Simulation summary

crystal; space group; theory; K_0 [GPa]
Y5IrPd4 intermetallic; P4/mmm, no. 123; r²SCAN; 103
MgInSn3; Ama2; r²SCAN; 39
strontium calcium telluride SrCaTe4; P4/nbm, no. 125; r²SCAN+rVV10; 39
InSn2Bi intermetallic; Pmmn, no. 59; r²SCAN+rVV10; 54
palladium chromium sulfide PdCr6S8; R-3, no. 148; r²SCAN; 52
samarium manganese titanium oxide Sm2MnTiO6; P21/c, no. 14; r²SCAN+U; 173
C4H6CuO5; Pmn21, no. 31; r²SCAN+rVV10; 22
lanthanum magnesium platinum silicide LaMg2PtSi; I4mm, no. 107; r²SCAN; 79
CaMg14Zr intermetallic; P4/mmm, no. 123; r²SCAN; 40
Nb3MoRu; Cmcm; r²SCAN; 227
calcium hafnium nitride Ca4HfN4; P-1, no. 2; r²SCAN; 95
MgRu2Sn2; P4/mbm; r²SCAN; 146
cobalt manganese titanium oxide CoMn2TiO6; R3, no. 146; r²SCAN+U; 187
CaCu2GeS4; I-42m; r²SCAN; 64
LaY3Mg2 intermetallic; P4/mmm, no. 123; r²SCAN; 37
palladium selenite; Pnma, no. 62; r²SCAN; 34
ScZrRuZn intermetallic; P4mm, no. 99; r²SCAN; 120
Ba2Ag3In5 intermetallic; P-4m2, no. 115; r²SCAN; 46
MnNi4Al intermetallic; C2/m, no. 12; r²SCAN; 181
Sc5Ni2 intermetallic; C2/c, no. 15; r²SCAN; 75
C12H8O3; P-1, no. 2; r²SCAN+rVV10; 14
Hf5ZrN5; C2/m; r²SCAN; 247
MgCo6P4; P-6m2; r²SCAN; 213
sodium gadolinium sulfide; R-3m, no. 166; r²SCAN; 48